Computed values

PbCdSSe [R3m], neutral antisite S on the Se sublattice (SSe), 28 atoms per supercell, pure elements as reference | LAK (remark: doubtful: it includes the strain energy of another functional's geometry) | ΔE_f -0.38 eV
NbWSe4 [C2/m], two-dimensional structure, 1-layer | rev-vdW-DF2 | WF 5.55 eV
YSc2N3 [Pmmm], C replacing N (CN) (site 2 of 4), substituted fraction x = 1/12 | GGA-PBE (remark: doubtful: the moment doesn't fit the electron count, so bands are partly filled on this k-mesh) | net spin magnetisation per cell 0.717 Bohr magnetons | largest on-site spin moment 0.196 Bohr magnetons
monoclinic InSe, two-dimensional structure, 3L | PET-OMat-S+D3(BJ) (machine-learned potential) | cleaving energy 0.53 J/m^2
InGaSeTe [R3m], under +1% of biaxial strain in the (0001) plane (on the ordered crystal's own axes) | PBE+D3(BJ) | length of lattice vector a 4.089 angstrom | c 24.64 angstrom
MgCd4ZnTe6 [Cm], Sb replacing Cd (SbCd) (site 4 of 4), substituted fraction x = 1/12 | GGA-PBE | net spin magnetisation per cell 1 Bohr magnetons | largest on-site spin moment 0.314 Bohr magnetons
Sb4Te5Se [P1] | r²SCAN0 | calculated width of the largest electronic gap close to E_F 0.870 eV | calculated gap between the highest occupied and lowest unoccupied levels 0.870 eV
AlBN2 [Cm] | HSE06@PBE | calculated width of the largest electronic gap close to E_F 4.355 eV | calculated gap between the highest occupied and lowest unoccupied levels 4.355 eV
MoSTe [R3m], two-dimensional structure, 1-layer | DFT-LDA (remark: doubtful: it includes the strain energy of another functional's geometry) | ΔE_f -0.51 eV/atom
Ti2NbVO8 [P1], Pb replacing Ti (Pb(Ti)) (site 2 of 2), substituted fraction x = 1/6 | revPBE (remark: doubtful: it includes the strain energy of another functional's geometry) | ΔE_sub 5.52 eV
CaIn2As2 [P6_3/mmc], neutral Li interstitial (Li(i)), 30 atoms per supercell, pure elements as reference | GGA-PBE | ΔE_f 0.05 eV
LiCl [Immm], neutral Cl-site vacancy (VCl), -2% biaxial (110) strain, 32-atom supercell, Li-rich conditions | MACE-MPA-0+D3(BJ) (machine-learned potential) | ΔE_f -0.93 eV
(100)-oriented D022-TiGa3 surface [I4/mmm], 7.6 Å thick film | PBE+rVV10L | WF 4.42 eV
(001)-oriented rock-salt HfN surface [Fm-3m], 9.0 Å thick film | DFT-LDA | WF 2.57 eV; vs experimental value: HfN (Fm-3m): work function = 3.7 eV
(10-10)-oriented InAlO3 surface [P6_3/mmc], 5.6 Å thick film | GGA-PBEsol | ionization potential (IP) 6.07 eV
(001)-oriented MgC2 surface [I4/mmm], 14.1 Å thick film | GGA-PBEsol | ionization potential (IP) 6.62 eV